Computed values

Compound & Symmetry & System & Functional & Remark & Result & lab value \\
\hline
Ge$_2$ZrTiO$_6$ & P4mm, tetragonal & - & GGA-PBE & - & electron effective mass 0.45 m_e & - \\
SnC3O8 & C2 & - & mBJ & - & electron effective mass 0.88 m_e & - \\
In$_3$Ga$_2$Sb$_3$As$_2$ & Imm2, orthorhombic & - & DFT-LDA & - & formation energy -0.1 eV/atom & - \\
α-LiAlO2 & R-3m & -0.5% uniaxial strain along [0001] & GGA-PBE & - & computed smallest direct gap 6.631 eV & - \\
intermetallic RuFeAl$_2$ & P4/mmm, tetragonal & P = 2 GPa & GGA-PBE & doubtful & largest spin moment on one atom 0.841 μB & - \\
intermetallic AgCu$_2$Al & R$\bar{3}$m, rhombohedral & P = 4 GPa & optB88-vdW & - & volume 14 Å³/atom & - \\
WMo & Cmmm & +1.5% uniaxial strain along [001] & EAM (force field) & - & volume 16 Å³/atom & - \\
Ga$_3$AlP$_2$As$_2$ & Pmm2, orthorhombic & +1% uniaxial strain parallel to [001] & GFN1-xTB (tight binding) & - & energy relative to the unstrained cell 0.414 meV/atom; uniaxial stress, positive in tension 0.616 GPa & - \\
Zn$_2$SSe & P3m1, trigonal & - & PET-MAD-S 1.6 (machine-learned potential) & - & volume 21 Å³/atom & - \\
cubic perovskite PbTiO$_3$ & - & - & GW (G0W0@PBE) & - & computed band gap 2.8 eV & - \\
magnesium zinc oxide (MgZnO$_2$) & R3m, rhombohedral & under biaxial strain of +2.4% in the (0001) plane & r²SCAN & - & volume 12 Å³/atom & - \\
bismuth lutetium aluminum oxide (Bi$_2$LuAlO$_6$) & R3, rhombohedral & - & r²SCAN & doubtful: it includes the strain energy of another functional's geometry & formation energy -2.3 eV/atom & - \\
CuAu-ordered InGaSb$_2$ & - & +2% uniaxial strain parallel to [110] & GGA-PBE & - & energy relative to the unstrained cell 1.481 meV/atom; uniaxial stress, positive in tension 0.860 GPa & - \\
zirconium tin oxide (Zr$_2$Sn$_3$O$_{10}$) & Cmmm, orthorhombic & - & MACE-MPA-0 (machine-learned potential) & - & lowest optical phonon at the zone centre (negative if imaginary) 64.73 cm⁻¹ & - \\
tungsten molybdenum nitride (WMoN$_2$) & P$\bar{3}$m1, trigonal & +2% equibiaxial strain in (0001), other strain components zero & GGA-PBE & doubtful & energy relative to the unstrained cell 19.07 meV/atom & - \\
lead iodide (PbI$_2$) & - & ultrathin sheet, +2% equibiaxial in-plane strain & CHGNet 0.3.0 (machine-learned potential) & without LO-TO splitting & highest zone-center phonon 64 cm-1 & - \\
Cd$_2$SeTe & R3m, rhombohedral & - & Stillinger-Weber (force field) & - & volume 31 Å³/atom & - \\
ScInO3 & R32 & R32 order with 12% unlike pairs & GGA-PBEsol & - & energy relative to the R3c order -13.30 meV/atom & - \\
germanane (GeH) & P$\bar{3}$m1, trigonal & lattice fixed to that of SiH & HSE06@PBE & - & computed band gap 2.3 eV & - \\
h-BN & - & uniaxial ε_[11$\bar{2}$0] = +3%, ε$_⊥$ = 0 & DFT-LDA & - & energy relative to the unstrained cell 21.57 meV/atom; uniaxial stress, positive in tension 26.31 GPa & - \\
alpha-Si$_3$N$_4$ & - & under biaxial strain of +0.75% in the (0001) plane & PET-OMAD-S (machine-learned potential) & - & energy relative to the unstrained cell 1.736 meV/atom; mean in-plane stress, positive in tension 3.434 GPa & - \\
indium gallium aluminum phosphide (In$_2$GaAlP$_4$) & R3m, rhombohedral & P = 3 GPa & r²SCAN & - & lattice constant a 3.968 Å; lattice constant c 39.02 Å; density 4.216 g/cm³; mean distance to the nearest neighbour 2.396 Å; shortest distance from Al to its first shell of neighbours 2.342 Å; longest distance from Al to its first shell of neighbours 2.395 Å & - \\
gallium aluminum antimonide (Ga$_5$AlSb$_6$) & P3m1, trigonal & P = 6 GPa & GGA-PBE & - & volume 27 Å³/atom & - \\
intermetallic La$_2$Co$_3$ & Cmce, orthorhombic & +1% uniaxial strain parallel to [100] & r²SCAN & - & magnetic moment 0.6 μB/atom & - \\
zirconium selenide (ZrSe$_2$) & - & ultrathin sheet & GGA-PBE & - & computed smallest direct gap 1.128 eV & - \\
monoclinic ZrO$_2$ & - & under biaxial strain of +2.25% in the (001) plane & GGA-PBE & - & longest distance from O to its first shell of neighbours 2.345 Å; strain normal to the (001) plane -1.868 % & - \\
platinum nickel silicide (PtNiSi$_2$) & Pmc2$_1$, orthorhombic & +2.4% uniaxial strain parallel to [010] & r²SCAN & - & density of states within about 0.2 eV of the Fermi level 0.264 states/eV per atom; energy relative to the unstrained cell 4.677 meV/atom; uniaxial stress, positive in tension 4.425 GPa & - \\
indium aluminum nitride (InAlN$_2$) & P3m1, trigonal & - & GGA-PBE & - & elastic constant C33 317.6 GPa; elastic constant C44 62.36 GPa; Poisson's ratio (Hill average) 0.286; Vickers hardness (empirical estimate) 11.39 GPa; longitudinal speed of sound in a polycrystal 6.876 km/s; transverse speed of sound in a polycrystal 3.766 km/s & - \\
hafnium zirconium nitride (Hf$_5$ZrN$_6$) & P$\bar{3}$m1, trigonal & - & PET-OMat-S (machine-learned potential) & - & shear modulus (Hill average) 134.8 GPa; Young's modulus (Hill average) 342.8 GPa; elastic constant C11 420.3 GPa; elastic constant C12 150.9 GPa; elastic constant C13 179.9 GPa; elastic constant C33 386.3 GPa & - \\
Si$_2$GeO$_6$ & C2, monoclinic & +0.75% uniaxial strain parallel to [100] & PBE0@PBE & - & computed smallest direct gap 7.445 eV & - \\
Sn$_2$Ge$_5$Si$_5$ & P3m1, trigonal & - & revPBE & - & computed band gap 0.0 eV & - \\
magnetite (Fe3O4) & Fd-3m & - & GGA-PBE & - & lattice constant a 8.391 Å; density 5.206 g/cm³; mean distance to the nearest neighbour 1.933 Å & a = 8.4 Å, density = 5.18 g/cm³ (magnetite, inverse spinel) \\